First-principles data

DFT (r2SCAN) predicts that BaMg₆Au₄ (P6̄m2) has an average net Bader charge per Ba atom of 1.21 e, an average net Bader charge per Mg atom of 1.49 e and an average net Bader charge per Au atom of -2.54 e. DFT (r2SCAN) gives MgRuGe (P4/nmm) an average net Bader charge per Mg atom of 1.59 e, an average net Bader charge per Ru atom of -0.88 e and an average net Bader charge per Ge atom of -0.71 e. DFT (r2SCAN) gives ordered Hf₁.₅Zr₀.₅Au (P4mm) an average net Bader charge per Au atom of -1.52 e. DFT (r2SCAN) gives K₄(H₆TeO₆)(P₄O₁₂)·2H₂O (C2/c) an average net Bader charge per K atom of 0.90 e, an average net Bader charge per H atom of 0.63 e, an average net Bader charge per P atom of 3.85 e, an average net Bader charge per Te atom of 3.47 e and an average net Bader charge per O atom of -1.44 e. DFT (r2SCAN) gives MgTa₆C₃S₆ (C2/m) an average net Bader charge per Mg atom of 1.71 e, an average net Bader charge per Ta atom of 1.88 e, an average net Bader charge per C atom of -2.05 e and an average net Bader charge per S atom of -1.14 e. DFT (r2SCAN) predicts that Zr3Cu2Zn (P4/mmm) has an average net Bader charge per Zr atom of 1.20 e, an average net Bader charge per Cu atom of -1.26 e and an average net Bader charge per Zn atom of -1.08 e. r2SCAN+U gives Ba₁₀MnRu₄O₂₀ (I4/mmm) an average net Bader charge per Ba atom of 1.55 e, an average net Bader charge per Mn atom of 1.88 e, an average net Bader charge per Ru atom of 1.82 e and an average net Bader charge per O atom of -1.23 e. DFT (r2SCAN) predicts that RbGeH3 (P21/m) has an average net Bader charge per Rb atom of 0.83 e, an average net Bader charge per Ge atom of 0.54 e and an average net Bader charge per H atom of -0.46 e. DFT (r2SCAN) gives HfRh₆In₅ (Cmmm) an average net Bader charge per Hf atom of 1.75 e, an average net Bader charge per Rh atom of -0.81 e and an average net Bader charge per In atom of 0.62 e. DFT (r2SCAN) gives Zr₅Ge₂Si₂ (Cmce) an average net Bader charge per Zr atom of 1.35 e, an average net Bader charge per Ge atom of -1.69 e and an average net Bader charge per Si atom of -1.69 e. DFT (r2SCAN) gives Ca₈Ir₂Zn (Cm) an average net Bader charge per Ca atom of 1.14 e, an average net Bader charge per Ir atom of -3.42 e and an average net Bader charge per Zn atom of -2.24 e. r2SCAN+rVV10 gives Rb₃Np₂ZrS₆ (C2/m) an average net Bader charge per Rb atom of 0.78 e, an average net Bader charge per Np atom of 1.83 e, an average net Bader charge per Zr atom of 2.02 e and an average net Bader charge per S atom of -1.34 e. r2SCAN+rVV10 gives La₄Bi₂PS (Imma) an average net Bader charge per La atom of 1.59 e, an average net Bader charge per Bi atom of -1.53 e, an average net Bader charge per P atom of -1.83 e and an average net Bader charge per S atom of -1.48 e. DFT (r2SCAN) gives Rb₃Cu₈S₆ (C2/m) an average net Bader charge per Rb atom of 0.80 e, an average net Bader charge per Cu atom of 0.43 e and an average net Bader charge per S atom of -0.97 e. DFT (r2SCAN) gives kappa-Hf₉W₄Co an average net Bader charge per Hf atom of 0.92 e, an average net Bader charge per W atom of -1.48 e and an average net Bader charge per Co atom of -2.39 e. DFT (r2SCAN) predicts that BaNiScS₃ (Cmcm) has an average net Bader charge per Ba atom of 1.47 e, an average net Bader charge per Ni atom of 0.45 e, an average net Bader charge per Sc atom of 1.83 e and an average net Bader charge per S atom of -1.25 e. DFT (r2SCAN) gives EuBiVO₅ (P1̄) an average net Bader charge per Eu atom of 1.80 e, an average net Bader charge per Bi atom of 1.93 e, an average net Bader charge per V atom of 2.19 e and an average net Bader charge per O atom of -1.19 e. DFT (r2SCAN) predicts that CaTiVIr2 (I-4m2) has an average net Bader charge per Ca atom of 1.41 e, an average net Bader charge per Ti atom of 1.40 e, an average net Bader charge per V atom of 1.06 e and an average net Bader charge per Ir atom of -1.94 e. DFT (r2SCAN) predicts that YbPt(CO₃)₂ (P1̄) has an average net Bader charge per Yb atom of 1.91 e, an average net Bader charge per Pt atom of 0.87 e, an average net Bader charge per C atom of 2.34 e and an average net Bader charge per O atom of -1.24 e. r2SCAN+rVV10 predicts that Rb₃Pb₂PaSe₆ (C2/m) has an average net Bader charge per Rb atom of 0.79 e, an average net Bader charge per Pb atom of 0.97 e, an average net Bader charge per Pa atom of 2.18 e and an average net Bader charge per Se atom of -1.08 e. r2SCAN+rVV10 predicts that C₈H₁₀N₈O₂ (P2₁/c) has an average net Bader charge per C atom of 0.26 e, an average net Bader charge per H atom of 0.40 e, an average net Bader charge per O atom of -1.27 e and an average net Bader charge per N atom of -0.45 e. DFT (r2SCAN) predicts that TiTa6Ru2 (C2/m) has an average net Bader charge per Ti atom of 1.28 e, an average net Bader charge per Ta atom of 0.28 e and an average net Bader charge per Ru atom of -1.47 e. DFT (r2SCAN) predicts that TaV₂W₂ (R3̄m) has an average net Bader charge per Ta atom of 0.39 e, an average net Bader charge per V atom of 0.70 e and an average net Bader charge per W atom of -0.89 e. DFT (r2SCAN) predicts that La3NiAl4 (Pmmn) has an average net Bader charge per La atom of 1.20 e, an average net Bader charge per Ni atom of -1.83 e and an average net Bader charge per Al atom of -0.44 e.